DFT results

crystal  case  functional  formation energy with Fermi level at valence band top (charge +3) [eV]  formation energy with Fermi level at valence band top (charge +2) [eV]  formation energy with Fermi level at valence band top (charge +1) [eV]  formation energy with Fermi level at valence band top (charge 0) [eV]  formation energy with Fermi level at valence band top (charge -1) [eV]  formation energy with Fermi level at valence band top (charge -4) [eV]
lanthanum hafnium oxide pyrochlore  V_Hf, under the most favorable growth conditions for the defect  r2SCAN with HSE06 band edges  2.69  4.19  5.31  6.95  8.60  14.51